Simulation summary

According to PBEsol on HSE06 geometries, Rh on Zn's site in wurtzite ZnO (P63mc) (charge +1, spin 1, about C3v symmetry, nucleus: Rh with 5 O at 2.04 to 2.08 Å, part of the defect and with the most spin) (remark: transition-metal guests' couplings missed their lab check; the orbital term is left out, and may be large) has an isotropic ¹⁰³Rh hyperfine coupling a of 29.9 MHz and an axial ¹⁰³Rh hyperfine coupling b (A∥ = a + 2b) of 22.3 MHz.
According to r2SCAN+rVV10, the reaction ZnEt2 → ZnEt* + Et* (dissociative adsorption) on Ta(110) clean surface (cell cross-section 1.23 nm² parallel to the surface) (remark: not checked against measurements) has an adsorption energy before reaction (negative if bound) of -2.03 eV, a reaction energy (from the separated reactants to the product) of -3.13 eV and a reaction energy (from the separated reactants to the product, at the best site found) of -3.24 eV.
At the r2SCAN on r2SCAN+rVV10 geometries level, a surface Mo atom (bonded to H, 2 O and 10 Mo; 1.1 Å below the adsorbate-free surface's top heavy atom) beside reacted SiH2(NHtBu)2 (split into C8H21N2Si (on O) and H (on Mo)) on 0.5 ML O(3-fold hollow)/Mo(110)-(2×1) (adsorbed at an areal density of 0.55/nm²) (remark: other products may be lower) shows a Bader charge of Mo (ground state) of 0.62 e and a Bader charge of Mo (with the core hole, counting its charge) of 0.17 e.
At the PBEsol level, diffusion of the interstitial Cu along the Σ11 (113)[1-10] symmetric tilt grain boundary in rock-salt TiN (remark: not checked against measurements) shows a segregation energy from the same defect in bulk TiN (negative if bound) of -7.46 eV.
According to r2SCAN ΔSCF on r2SCAN+rVV10 geometries, a C atom (in C2H4; bonded to 2 H and C, and to Cu of the surface; one of 2 alike) of the adsorbed product of the step Et* → CH2=CH2* + H* (earlier: Et is adsorbed alone) on clean Cu(111) surface (adsorbed at an areal density of 1.14/nm²) (remark: not checked against measurements; the product may have lower forms) has a core-level C 1s binding-energy shift (relative to C bonded to 3 H and C in gaseous C2H6, after adding the adsorbate-free surface's work function) of -1.86 eV, an initial-state part of the C 1s shift (relative to C bonded to 3 H and C in gaseous C2H6, after adding the adsorbate-free surface's work function) of 2.17 eV and a final-state (screening) part of the C 1s shift (relative to C bonded to 3 H and C in gaseous C2H6, after adding the adsorbate-free surface's work function) of -4.03 eV.
According to r2SCAN, an O vacancy with added N near the interface of amorphous Hf0.5Zr0.5O2 on amorphous SiO2 (1.2 Å into the amorphous Hf0.5Zr0.5O2 from interface 1) (remark: one site in one model; a nearby site is lower; a lower state of another sort isn't counted; a lower structure may be missing; the passivant doesn't stay bonded at the defect; includes a wider rearrangement of the stack; an unsure charge correction; not checked against measurements) has a binding energy (positive if bound) relative to a free N atom (Fermi level at the VBM of amorphous Hf0.5Zr0.5O2) of 7.08 eV.
At the HSE06 ΔSCF on r2SCAN geometries level, the Hf_Al–Ga_Al complex in alpha-Al2O3 (charge +1, atom: Hf with 6 O at 1.98 to 2.11 Å, part of the defect) (remark: such values missed their lab check, which had only other elements; the frozen core may make Hf's shifts 10 to 20% too large) shows a core-level Hf 4f binding-energy shift (relative to Hf on Al's site at charge +1) of -0.04 eV.
According to rev-vdW-DF2, the reaction Ni(CH2CHCH2)(Cp)* → Ni(CH2CCH2)(Cp)* + H* on Ni-terminated δ-Ni2Si(100) (axes b < a < c) (remark: this method missed its lab check; an adsorbate's ring lies on the surface, and has nearly left its metal; the barrier may be too low, as DFT didn't follow the whole path; DFT didn't follow the whole path) has an activation barrier from the adsorbed reactant of 1.51 eV.
According to dielectric-dependent r2SCAN hybrid on r2SCAN geometries, interstitial Cu at the In core of the 90° Shockley partial in InP (F-43m) (Burgers vector 1/6⟨112⟩, line along ⟨110⟩, glide plane (111), core structure: glide set, with the double-period reconstruction, one defect per 16.7 Å of line) (remark: the same calculation in r2SCAN missed its lab check in Si; includes the potential of a charged line, which depends on the cell) has a binding energy to the dislocation (positive if they attract, charge +1) of 0.84 eV.
At the r2SCAN+rVV10 level, cadmium-doped wurtzite ZnS (25% of cation sites) (σ = 0, single SQS configuration, Zn36Cd12S48) shows a mean bond length of Zn of 2.335 Å.
At the r2SCAN+rVV10 with HSE06 band edges + a hydrogenic model with r2SCAN's band mass level, the C_Te defect in BiSbTe3 (P2/m) (ordered alloy, 1a site coordinated by 4 Sb and 2 Bi at an average distance of 3.21 Å, under the growth conditions most favorable for this defect, Δμ_C = 0 eV and Δμ_Te = -0.22 eV relative to the elemental phases) (remark: an unsure finite-size correction; not checked against measurements) shows a formation energy with Fermi level at valence band top (charge 0) of 4.80 eV and a formation energy with Fermi level at valence band top (charge -1) of 4.80 eV.
At the HSE06 level, a •N=Si2 center near the Si3N4 interface with polar Al0.25Ga0.75N surfaces (1.8 Å into amorphous Si3N4 from interface 2 (N face, (000-1), of Al0.25Ga0.75N)) (remark: one site in one model; shallow levels aren't counted) shows a stable charge with the Fermi level at the VBM of Al0.25Ga0.75N of 0.00 e and a stable charge with the Fermi level at the CBM of Al0.25Ga0.75N of -1 e.
According to rev-vdW-DF2//r2SCAN+rVV10, the reaction Ga* + 3 F* + 3 NH3(g) → Ga vacancy + Ga(NH2)3(g) + 3 HF(g) at a top Ga atom (originally bonded to 3 F and 2 O) on fluorinated β-Ga2O3 (010) surface with an F coverage of 11.6 nm⁻² (simulation cell with a 1.37 nm² cross-section parallel to the surface) (remark: r2SCAN+rVV10 missed its lab check on which materials etch; the surface is metastable, as it has a lower form) has an overall reaction energy per atom removed of 5.33 eV.
At the B3LYP-D4/C-PCM level, the aqueous oxidation of the Ge-Si bond of GeH2(OH)-SiH3 (a cluster model of SiGe) by H2O2 with F⁻ (3 further explicit waters, etchant at 1 mol/L, its parts already together, multistep oxidation) (remark: this method missed its lab check; ωB97M-V's barriers for Ge and SiGe are far above those from measured etch rates) shows a Gibbs energy rise at 25 °C (between the two points that set ωB97M-V's barrier) of 74.5 kJ/mol.
According to r2SCAN+rVV10, a loss peak (mostly the C-H stretch of CH3 bonded to N; the 3rd highest in wavenumber of 3 such) in the infrared difference spectrum (after less before, reacting groups only, field normal to the surface, 20 cm-1 line width) of the step NMe2* → NMe* + CH3* (earlier: NMe2 is adsorbed alone) on clean Ru(0001) surface (cell covering 1.0 square nanometres) (remark: not checked against measurements; the product may have lower forms) has an infrared intensity lost (per cell, as that of one line of the same height) of 10 km/mol.
At the transition-state theory on r2SCAN+rVV10 level, the reaction Si-H + NH3 → Si-NH2 + H2 of one molecule with one Si-H bond in hydrogenated silicon-rich silicon nitride (SRN, a-SiN:H, H atomic fraction 13%) represented by Si52N56H16 (at one 1.48 Å bond picked as typical, with the attacked Si bonded to H at 1.48, N at 1.75, N at 1.77 and Si at 2.41 Å, and the leaving H to 1 Si) (remark: not checked against measurements; the glass is a bond-switching model; other bonds change too; may be several orders of magnitude too high; includes the molecule's move from another atom, where it may react more easily; no tunnelling or back reaction) shows a log10 of the rate constant in s⁻¹ (once the molecule is beside the bond, 25 °C) of -18.8.
According to HSE06 on r2SCAN geometries, an O atom (bonded to 3 Ga; 2.81 Å from the defect) at an O vacancy holding one H (charge -1; as H on metal; the missing O was bonded to 2 Ga and 1 Zn; nearest metals Ga at 1.4 Å, Zn at 1.8 Å, Ga at 2.2 Å, Ga at 3.1 Å and Ga at 3.2 Å) in amorphous Ga-Zn mixed oxide with a molar Ga-to-Zn ratio of 2:1 (remark: such values missed their lab check; a learned potential made the glass; metals trap two of the electrons) has a quadrupole coupling C_Q of ¹⁷O of 5.78 MHz.
According to PBEsol ΔSCF on HSE06 geometries, an Al atom (bonded to 4 O at 1.75 to 1.89 Å; 2.4 Å from the defect's centre; 2.2 Å into the amorphous Al2O3 from the interface at the Ga face (0001) of GaN) at an O vacancy with added H (charge +1; 0.7 Å into the amorphous Al2O3 from the interface at the Ga face (0001) of GaN) in a stack of Al2O3 on GaN(0001) (remark: atoms' shifts narrowly missed their lab check; one small model of the interface; the glass has partly ordered; the frozen core made Al's shifts 12% off in test molecules) has a core-level Al 2p binding-energy shift (relative to the same atom without the defect) of 0.93 eV, an initial-state part of the Al 2p shift (relative to the same atom without the defect) of 0.98 eV and a final-state (screening) part of the Al 2p shift (relative to the same atom without the defect) of -0.05 eV.
At the r2SCAN+rVV10 with HSE06 band edges + a hydrogenic model with r2SCAN's band mass level, K on Pb's site in rock-salt PbSe (Fm-3m) (in the growth that favours it most, with chemical potentials relative to the elements of -1.97 eV for K and -1.05 eV for Pb) (remark: not checked against measurements) shows a formation energy with Fermi level at valence band top (charge 0) of -0.04 eV.
According to PBEsol ΔSCF on r2SCAN+rVV10 geometries, a Si atom (in SiH2; bonded to 2 H, and to 2 Pt of the surface) of the adsorbed product of the step SiH2Cl* → SiH2* + Cl* (earlier: SiH2Cl2 dissociates at its bond to Cl) on clean Pt(111) surface (adsorbed at an areal density of 0.94/nm²) (remark: not checked against measurements; the program warned about the relaxation's electronic state; the product may have lower forms) has a core-level Si 2p3/2 binding-energy shift (relative to Si bonded to 2 H and 2 Cl in gaseous SiH2Cl2, after adding the adsorbate-free surface's work function) of -3.49 eV.
At the HSE06 level, the Ta_Zr–Ga_Zr complex in m-O2Zr (minimum-energy configuration at every charge state) (remark: not checked against measurements) shows a relaxation volume (charge 0) of -6.4 Å³, a slope of the formation energy with tensile biaxial strain in the (001) plane (charge 0) of 206 meV/% and a slope of the formation energy with tensile strain under uniaxial stress along [100] (charge 0) of 49 meV/%.
According to rev-vdW-DF2, the band of the antisymmetric C-H stretch of CH2 bonded to C and N (one mode per cell) at the reacting site after the step O-H* + (O)2Hf(NEtMe)2* → (O)3Hf(NEtMe)* + HNEtMe (earlier: Hf(NEtMe)4 binds at O-H and loses NEtMe as HNEtMe, then the grafted group loses NEtMe as HNEtMe to another O-H) on a-SiO2 (4.1 OH/nm²) (cell covering 1.5 square nanometres) (remark: not checked against measurements; one small patch, and a learned potential made the glass; the product may have lower forms) has an infrared intensity (per cell, field normal to the surface) of 14 km/mol.
At the HISS + one-dimensional multiphonon theory with HSE06 coupling level, the Cl_Se defect in 2H-Se2W (M_tot = 0 μ_B at q = +1, M_tot = 1 μ_B at q = 0) (remark: the carrier changes its orbital on the way; such values missed their lab check badly, and real capture can be far faster) shows a direct multiphonon capture cross-section at 300 K (hole capture at charge 0) of 2.1e-21 cm².
According to r2SCAN, La on Hf's site next to Si on Hf's site in monoclinic HfO2 (P21/c) (in its lowest form at each charge) (remark: not checked against measurements) has a lowest principal value of the elastic dipole (positive if it expands the crystal) (charge -1, Fermi level at the valence band top) of 0.9 eV, a middle principal value of the elastic dipole (positive if it expands the crystal) (charge -1, Fermi level at the valence band top) of 19.9 eV and a highest principal value of the elastic dipole (positive if it expands the crystal) (charge -1, Fermi level at the valence band top) of 22.9 eV.
According to transition-state theory on r2SCAN+rVV10, a single Ir adatom at a square-microfacet (A-type) step on the Os(0001) surface (remark: this method missed its lab check on barriers; the prefactor is assumed, and may be tenfold off) has a rate per path of descending the step by exchange (25 °C) of 0.00013 s⁻¹, a rate per path of descending the step by exchange (100 °C) of 0.25 s⁻¹, a rate per path of descending the step by exchange (250 °C) of 1400 s⁻¹ and a rate per path of descending the step by exchange (400 °C) of 170000 s⁻¹.
According to PBEsol, Mo substituting for Ni at the (101) twin boundary in MnP-type NiSi (0.99 solute atoms per nm²) (remark: not checked against measurements; a lower structure may exist) has a segregation energy from the same sort of site in bulk NiSi (negative if bound) (most stable site) of -0.12 eV.
According to PW6B95-D3(BJ)//ωB97X-D3(BJ), the abstraction reaction RuCl4 + CH3 → RuCl3 + CH3Cl in the gas phase (remark: the same calculation in ωB97M-V missed its lab check on activation energies; a ground state's spin is unsure) has an activation enthalpy at 298 K (from separated reactants, quartet path) of -43.3 kJ/mol.
According to r2SCAN on HSE06 geometries, the Ni_C defect in C (Fd-3m) (charge 0, spin 1, about C3v symmetry, nucleus: C with 4 C at 1.53 to 1.55 Å, 3.85 Å from the atom with the most spin, mean of 3 alike) has a net spin on the atom (in its Voronoi cell) of 0.018 electrons.
At the r2SCAN level, interstitial Ga near the interface of amorphous HfO2 on amorphous In3GaZn2O8 (7.0 Å into the amorphous In3GaZn2O8 from interface 2, bonded to 4 O at charge +3) (remark: one site in one model; shallow levels aren't counted) shows a stable charge across the gap of amorphous In3GaZn2O8 of 3 e.
At the r2SCAN-D4/SMD//B3LYP-D4 level, Hf–O bond cleavage in Hf(OH)3-OHf(OH)3 (a cluster model of HfO2) by H2PO4⁻ in aqueous solution (3 additional explicit water molecules, 1 M etchant, pathway in which the metal first binds the incoming group) (remark: this method missed its lab check; includes the metal's uptake of water; the metal may hold too few waters; forms with a further bridge, which can be much lower, were left out) shows a Gibbs energy of the reactant complex relative to the separated reactants (25 °C) of -93.1 kJ/mol, a Gibbs energy of the first transition state relative to the separated reactants (Hf-O forms, 25 °C) of -86.2 kJ/mol, a Gibbs energy of the intermediate relative to the separated reactants (with the bond whole and a new group other than water on the metal, 25 °C) of -137.7 kJ/mol, a Gibbs energy of the second transition state relative to the separated reactants (Hf-O breaks and H transfer, 25 °C) of -98.6 kJ/mol and a Gibbs energy of the product complex relative to the separated reactants (25 °C) of -107.5 kJ/mol.
At the HSE06 on r2SCAN geometries level, an O atom (bonded to 3 In and 1 Ga; 2.89 Å from the defect) at interstitial H (charge -1; as H on metal; nearest metals In at 1.8 Å, Zn at 2.7 Å, In at 2.9 Å, In at 3.3 Å and Ga at 3.3 Å) in amorphous In-Ga-Zn-O (In:Ga:Zn = 10:1:1) (remark: such values missed their lab check; a learned potential made the glass; the structure isn't a minimum in HSE06; usually not the lowest form at this charge) shows a quadrupole coupling C_Q of ¹⁷O of -2.54 MHz.
According to r2SCAN, F-43m GaAs with [Hg_Ga] = 1.4×10²¹ cm⁻³ (6.25% of Ga sites) (periodically doped with neutral impurities, r2SCAN cell parameters from before doping) has a mean linear lattice strain if the cell were freed of 0.432 % and a linear lattice strain per dopant density of 3.15 Å³.